Compound; Space group; System; Theory; Remark; Result
InGaZnO4 (amorphous, low density, 5.24 g/cm³); -; O atom (bonded to 2 In and 1 Zn at 1.88 to 2.12 Å), melt-quench model no. 1, without defects; r²SCAN; "such values missed their lab check; a learned potential made the glass"; "quadrupole coupling C_Q of ¹⁷O 3.95 MHz; field-gradient asymmetry η 0.43"
trigonal W2C; P-31m; interstitial Al atom; optB86b-vdW on r2SCAN geometries; not checked against measurements; solution energy (against bulk Al) 4.44 eV
methyl-functionalized amorphous SiO2 (model of SiOCH) with 2.8 Si-CH3/nm² and 1.4 OH/nm²; -; reaction benzaldehyde → C7H6O(CH3)* (in which the surface's Si-C bond parts, with what it took from the surface in brackets), supercell area of 1.45 nm²; ωB97M-V//r2SCAN+rVV10; "r2SCAN+rVV10 missed its lab check on barriers; a lower, reacted state exists; one patch of a glass that a learned potential made; the slab may have a lower form"; activation barrier (from the adsorbed state) 3.17 eV
[Sn(OH)(H2O)5]3+ = [Sn(OH)2(H2O)4]2+ + H+ (aqueous); -; -; PBE0-D3(BJ)/SMD//B3LYP-D4 with 12 explicit outer waters; "the same calculation in ωB97M-V/SMD missed its lab check; the method's mean absolute error on like measurements is 2.2 log units"; pKa at 25 °C -2.7
loss of one H atom from adsorbed CH3O to the Mo(321) surface, leaving HCHO* and H*; -; -; harmonic transition-state theory on RPBE//rev-vdW-DF2; -; "log10 of the forward rate constant in s⁻¹ (200 °C) 5.4; log10 of the forward rate constant in s⁻¹ (300 °C) 6.6; log10 of the forward rate constant in s⁻¹ (400 °C) 7.5; log10 of the backward rate constant in s⁻¹ (300 °C, per site at unit coverages) 7.0"
amorphous oxide with a metal composition of In:Ga:Zn = 3:1:2; -; O atom (neighbours Ga at 1.85 Å (which has 4 O), Zn at 1.94 Å (4 O), In at 2.06 Å (5 O)), defect-free quenched configuration #3, spectral broadening 1 eV, measured ZnO peak used as the energy calibration standard; r2SCAN with half a core hole; "such values missed their lab check; a learned potential made the glass"; "onset of the O K-edge absorption (where the cross-section reaches 0.25 Mb) 532.15 eV; centroid of the O K-edge absorption (over 528 to 548 eV) 538.89 eV; peak energy of the O K-edge absorption (1st of 4 peaks) 534.4 eV; peak energy of the O K-edge absorption (2nd of 4 peaks) 536.8 eV; peak energy of the O K-edge absorption (3rd of 4 peaks) 541.8 eV; peak energy of the O K-edge absorption (4th of 4 peaks) 547.3 eV"
gas-phase dissociation Ta(NtBu)Cl3⁻ → TaCl3⁻ + NtBu; -; -; ωB97M-V//ωB97X-D3(BJ); "not checked against measurements; a ground state's spin is unsure"; dissociation energy at 0 K 6.04 eV
the third transition state in the aqueous cleavage of the Si-Sn bond of Si(OH)3-SnH3 (a cluster model of SiGeSn) by HF; -; "3 further explicit waters, etchant at 1 mol/L, associative path; at this point: H transfer"; ωB97M-V/SMD//B3LYP-D4; -; "intrinsic atomic orbital charge on the central Si 2.00 e; intrinsic atomic orbital charge on the leaving Sn 0.14 e"
gas-phase dissociative electron attachment e⁻ + SiMe2(NC4H8) → SiMe2 + NC4H8⁻; -; ligand: pyrrolidino; B2GP-PLYP-D3(BJ)//ωB97X-D3(BJ); not checked against measurements; thermochemical threshold energy at 0 K 2.42 eV
H at an O vacancy site in amorphous In Zn oxide with In and Zn in the atomic ratio 5:1; -; site average; HSE06; "a learned potential made the glass; not checked against measurements"; "reaction energy per H of filling the vacancy from H2 gas (negative if favourable) (charge +2 when empty and +1 when filled, Fermi level at the conduction band minimum) 0.01 eV; reaction energy per H of filling the vacancy from H2 gas (negative if favourable) (charge 0 when empty and +1 when filled, Fermi level at the conduction band minimum) -0.86 eV"
the transition state of the gas-phase protolysis SiH2Cl2 + CH3OH → SiHCl2OCH3 + H2; -; singlet path; ωB97X-D3(BJ); -; "H-H distance (forming bond) 1.14 Å; H-H Mayer bond order (forming bond) 0.35"
Ir/β-Si3N4(0001) (single adatom, clean surface); -; adsorbed without reacting with the surface; HSE06+D3(BJ)//r2SCAN+rVV10; "the same calculation in r2SCAN+rVV10 missed its lab check; the surface is metastable, as it has a lower form"; binding energy against the free atom (positive if bound) 5.78 eV
β-Ga2O3; -; Al–vacancy pair moving on the Ga sublattice, path: the lowest for long-range travel along one line, charge -3; HSE06; "depends on the cell's size; not checked against measurements"; migration barrier 2.30 eV
the aqueous cleavage of the Si-O bond of Si(OSiH3)2(OH)-OSiH3 (a cluster model of SiO2) by water (helped by F⁻); -; 3 further explicit waters, etchant at 1 mol/L, associative path; r2SCAN-D4/SMD//B3LYP-D4; "this method missed its lab check; in ωB97M-V/SMD it lies below a neighboring minimum, so is no barrier from that side"; Gibbs energy of the third transition state relative to the separated reactants (H transfer, 25 °C) 51.3 kJ/mol
3-layer MoSe2 slab with the stacking sequence AbA-CaC-AbA; -; registry given bottom first, anions in caps, symmetric dual-gate FET doping, electronic T = 300 K, frozen ions; LDA; not checked against measurements; "share of the carriers on layer 1 from the bottom with 3×10¹³ holes per cm² 0.24; share of the carriers on layer 2 from the bottom with 3×10¹³ holes per cm² 0.53; share of the carriers on layer 3 from the bottom with 3×10¹³ holes per cm² 0.24; share of the carriers on layer 1 from the bottom with 1×10¹³ holes per cm² 0.22; share of the carriers on layer 2 from the bottom with 1×10¹³ holes per cm² 0.56; share of the carriers on layer 3 from the bottom with 1×10¹³ holes per cm² 0.22"
amorphous oxide with a metal composition of In:Ga:Zn = 2:1:3; -; "O atom (bonded to 2 In and 2 Zn; 3.90 Å from the defect) at interstitial H (charge -1; as H on metal; nearest metals In at 1.8 Å, In at 2.5 Å, In at 2.9 Å, In at 3.2 Å and Zn at 3.3 Å)"; r²SCAN; "not checked against measurements; a learned potential made the glass; usually not the lowest form at this charge; without the cell's charged background, about 0.2 eV higher per unit of positive charge; with the core hole its sign may differ"; "initial-state O 1s binding-energy shift (relative to its element's mean in the defect-free film) -0.24 eV; initial-state O 1s binding-energy shift (relative to the same atom without the defect) 0.05 eV"
bare monoclinic ZrO2(001); -; etch step HCl(g) → Cl (on 2 Zr) + H (on 1 O) (HCl splitting its H-Cl bond, starting over Zr and O), 1.07 nm² cell; r2SCAN+rVV10; "not checked against measurements; other bonds change too; the surface is metastable, as it has a lower form"; energy of the same dissociation (from the separated reactants to its lowest product found, which may be bonded otherwise than in the equation) -2.74 eV
interface-adjacent O vacancy for o-Hf0.5Zr0.5O2(100) on a-SiO2; -; interface 2 + 4.5 Å into o-Hf0.5Zr0.5O2, 1 hafnium + 2 zirconium neighbours; HSE06; "one site in one model; this method missed its lab check"; "transition level above valence band of amorphous SiO2 (+1/0) 4.42 eV; transition level below conduction band of amorphous SiO2 (+1/0) 3.05 eV; transition level above valence band of orthorhombic Hf0.5Zr0.5O2 (0/-2) 5.10 eV; transition level below conduction band of orthorhombic Hf0.5Zr0.5O2 (0/-2) 0.46 eV; transition level above valence band of amorphous SiO2 (0/-2) 5.49 eV; transition level below conduction band of amorphous SiO2 (0/-2) 1.98 eV"
dissociation of YO(OH) into Y(OH) and O in the gas phase; -; -; PBE0-D3(BJ)//ωB97X-D3(BJ); not checked against measurements; bond dissociation energy at 0 K 6.15 eV
gaseous W(C2Me2)(CO)5; -; C2Me2: 2-butyne; PBE0-D3(BJ); -; "shortest W-C distance (centre to ligand) 1.987 Å; longest W-C distance (centre to ligand) 2.426 Å; intrinsic atomic orbital charge on the central W 0.27 e; Bader charge on the central W 1.52 e"
rhombohedral ScCl; R-3m; -; RPBE//rev-vdW-DF2; "not checked against measurements; open d shells are described poorly without a U"; "harmonic free energy of formation at 200 °C (from solid Sc and Cl2 gas at 1 bar) -1.165 eV/atom; harmonic free energy of formation at 300 °C (from solid Sc and Cl2 gas at 1 bar) -1.126 eV/atom; harmonic free energy of formation at 400 °C (from solid Sc and Cl2 gas at 1 bar) -1.088 eV/atom"
clean NiAl(110); -; "F atom (bonded to Al of the surface; one of 2 alike) of reacted ClF3 (split into Cl (on Al and Ni) and 3 × F (on Al)), surface concentration Γ = 1.08 nm⁻²"; RPBE ΔSCF on r2SCAN+rVV10 geometries; "its lab check passed, but had no case like this; other products may be lower"; core-level F 1s binding energy (from the Fermi level, calibrated to one measured line) 683.30 eV
amorphous Al2O3 with 7.2 OH/nm²; -; "reaction [C5H5N]* + MoO2Cl2 → [C5H5N]·MoO2Cl2 at a full inhibitor layer of pyridine (bound by pyridine → pyridine*; 0.9 per nm²), supercell area of 1.11 nm²"; optB88-vdW//r2SCAN+rVV10; "not checked against measurements; one patch of a glass that a learned potential made; the slab has a lower form"; "transition-state energy (relative to the separated reactants) -0.13 eV; activation barrier (from the adsorbed state) 1.61 eV; reaction energy (from the separated reactants to the adsorbed products) -0.60 eV; reaction energy (from the separated reactants to the separated products) 0.66 eV"
clean Mo(110) compared with amorphous TiO2 with an OH density of 4.1 nm⁻²; -; "initial uptake of MoO2Cl2 after the inhibitor (dimethylamino)trimethylsilane (100 Pa; a full layer wherever it stays), precursor gas at 10 Pa"; transition-state theory on r2SCAN+rVV10 (no better than guessing on published processes); "this method missed its lab check on sticking probabilities; first steps on ideal surfaces, not a film's selectivity; one patch of a glass that a learned potential made; this approach missed its lab check on selectivity; uptake on Mo(110) may be too high; uptake on TiO2 may be too low"; log10 of the uptake rate on Mo(110) over that on TiO2 (250 °C) 13.1